{"formula": "clean tungsten (110) versus OH-terminated amorphous SiO2 (4.1 OH/nm²)", "case": "initial uptake of tris(dimethylamino)silane after the inhibitor (dimethylamino)trimethylsilane (100 Pa; a layer with a one-molecule gap in each cell wherever it stays), under 10 Pa of precursor", "xc": "transition-state theory on optB88-vdW//r²SCAN+rVV10 (no better than guessing on published processes)", "remark": "r2SCAN+rVV10 missed its lab check on sticking probabilities; first steps on ideal surfaces, not a film's selectivity; one patch of a glass that a learned potential made; the slab has a lower form; this approach missed its lab check on selectivity; uptake on SiO2 is rough; uptake on W(110) is rough", "log10 of the uptake rate ratio of W(110) to SiO2 at 150 °C": 7.9, "log10 of the uptake rate ratio of W(110) to SiO2 at 250 °C": 7.8}